Q: What does DFT (r2SCAN) give for rhombohedral Sn4Cu2In (R-3m, rhombohedral) (+2% biaxial strain in the (11-20) plane)?
A: The mean atomic volume is 23.4 A^3/atom.

Q: What does DFT-PBEsol give for monoclinic Ga4InAs2N2Sb (Cm, monoclinic)?
A: The formation energy per atom is -0.12 eV per atom.

Q: What does vdW-DF3-opt1 give for hcp aluminium (+0.8% uniaxial strain along [0001])?
A: The lowest optical phonon frequency at Γ (imaginary shown as negative) is 129.4 cm-1.

Task: estimate the DFT-PBEsol result for tetragonal ZrHfN2O (I4mm, tetragonal) (+1.5% uniaxial strain along [110]).
Answer: strain energy 2.729 meV/atom and uniaxial stress (tension positive) 3.416 GPa

Q: What does DFT (r2SCAN) give for tetragonal GaZnIr2 (P4/mmm, tetragonal)?
A: The unit cell dimension a is 3.008 Å, the unit cell dimension c is 6.023 Å, the crystal density is 15.83 g/cm³ and the mean nearest-neighbour distance is 2.599 Å.

Q: What does hybrid DFT (HSE06) give for tetragonal Rh2ZrHf3 (P4/mmm, tetragonal)?
A: The calculated band-gap energy is 0.00 eV.

In the lab, InGaZnO4 (amorphous) shows an electron mobility of 10 cm²/(V s) (298 K, film deposited at room temperature) and an electron mobility of 15 cm²/(V s) (Hall mobility, high-quality film, as deposited, 3-5e19 carriers per cm3).
Task: estimate the PBEsol on HSE06 bands + spin-orbit coupling result for rhombohedral indium gallium zinc oxide (R3m, rhombohedral).
Answer: one-third of the trace of the electron mobility tensor at 300 K 331.9 cm2/V·s, basal-plane electron mobility at 300 K 350.8 cm2/V·s, mobility of electrons parallel to the c axis at T = 300 K 294.0 cm2/V·s, μ_n (∥ strain plane, avg., 300 K) 350.8 cm2/V·s and electron mobility perpendicular to the strained plane at 300 K 294.0 cm2/V·s

Task: estimate the DFT (r2SCAN) result for MgCu2SnTe3Se (Cm).
Answer: unit cell dimension a 8.658 Å, b-axis length 8.665 Å, unit cell dimension c 7.427 Å, crystal density 5.348 g/cm³, mean nearest-neighbour distance 2.535 Å and conventional unit-cell parameter β 125.3 degrees

Task: estimate the DFT (LDA) result for CsZnBiBr6 (P312).
Answer: G_H 4.96 GPa, Hill-averaged Young's modulus 13.57 GPa, elastic tensor component C11 28.15 GPa, elastic tensor component C12 16.67 GPa and elastic tensor component C13 14.15 GPa

Q: What does MS0 give for trigonal AlGa5N5As (P3m1, trigonal)?
A: The calculated band-gap energy is 0.00 eV.

Q: What does DFT-PBEsol give for monoclinic Ga4SrS7 (C2/c, monoclinic)?
A: The CBM effective mass is 0.29 m₀.

Task: estimate the DFT-PBEsol result for tetragonal AgBSe2 (I-42d, tetragonal) (remark: doubtful).
Answer: hole effective mass (harmonic mean over directions) 0.324 m₀

Task: estimate the DFT-PBEsol result for hexagonal Ru3Ti (P63/mmc, hexagonal) (remark: without LO-TO splitting).
Answer: top zone-centre optical mode 252 cm-1

Q: What does DFT-PBEsol give for cubic PdFr2H6 (Fm-3m, cubic) (at 3 GPa) (remark: without LO-TO splitting)?
A: The top zone-centre optical mode is 1974 cm-1.

Q: What does r2SCAN+rVV10 give for PdV (Pm-3m)?
A: The magnetic moment is 1.34 μ_B/atom.

Task: estimate the DFT (r2SCAN) result for tetragonal Ru2WMg (P4/mmm, tetragonal).
Answer: phonon-limited basal-plane resistivity at 300 K 11.71 μΩ-cm, phonon-limited resistivity along the c axis at 300 K 39.08 μΩ-cm, EPC constant λ 0.363 and electron mean free path at 300 K 20.10 nm

Task: estimate the PET-OMAD-S (machine-learned potential) result for tetragonal MgBaAsBr (P4/nmm, tetragonal) (-1% biaxial strain in the (110) plane).
Answer: mean atomic volume 28.1 A^3/atom

Q: What does MACE-MPA-0 (machine-learned potential) give for Nb3N2 (R-3c)?
A: The bulk modulus is 279 GPa.

Task: estimate the DFT-PBEsol result for Bi2O2Te (I4/mmm) (+1.6% biaxial strain in the (110) plane, other dimensions held).
Answer: density of states within about 0.2 eV of the Fermi energy 0.068 states/eV per atom, strain energy 5.593 meV/atom and ⟨σ_∥⟩ (tension positive) 2.688 GPa

Task: estimate the DFT-PBEsol result for rhombohedral Ga3C (R-3m, rhombohedral).
Answer: formation energy per atom 0.44 eV per atom

Task: estimate the r2SCAN+D3(BJ) result for trigonal Ga5In3Se5S3 (P3m1, trigonal) (at 1 GPa).
Answer: mean atomic volume 24.4 A^3/atom

Task: estimate the r2SCAN+rVV10 result for rhombohedral SnCdPb3S5 (R3m, rhombohedral).
Answer: mean atomic volume 24.5 A^3/atom

Experiment gives unstrained BP (F-43m) a refractive index of 3. Experiment gives unstrained BP (zinc-blende, F-43m) an electronic permittivity of 8.2.
Task: estimate the DFT-PBEsol result for zinc-blende BP (F-43m) (+2% uniaxial strain along [110]).
Answer: lowest optical phonon frequency at Γ (imaginary shown as negative) 785.5 cm-1, direction-averaged optical dielectric constant 9.359 and orientationally averaged refractive index in the long-wavelength limit 3.059

Q: What does PET-OMAD-S (machine-learned potential) give for cubic SnIn7Au4 (P-43m, cubic)?
A: The lowest optical phonon frequency at Γ (imaginary shown as negative) is 43.15 cm-1.